Within rev-vdW-DF2, Si(CH₃)₂* dissociating to SiCH₃* + CH₃* on Al/Cu-terminated η2 CuAl(001) in the b < c < a axis convention is found to have a stretched Si-C bond length in the TS geometry (bond breaking) of 2.41 angstrom, a magnitude of the imaginary vibrational wavenumber at the saddle point, slab kept rigid of 214 cm⁻¹, a net charge on the adsorbate at the saddle point (Bader partitioning) of -1.07 e and a ΔZPE‡ (forward) of -0.04 eV. Within rev-vdW-DF2, the reaction cyclo[CH(SiI3)CHCHCHCH]* → (Cp)* + SiI3* on Si/Ti-terminated C54-TiSi2(131) (axes a < b < c) (remark: it probably has a faster way to split) is found to have a stretched Si-C bond length in the TS geometry (bond breaking) of 2.29 angstrom, a magnitude of the imaginary vibrational wavenumber at the saddle point, slab kept rigid of 70 cm⁻¹, a net charge on the adsorbate at the saddle point (Bader partitioning) of -0.89 e and a ΔZPE‡ (forward) of 0.00 eV.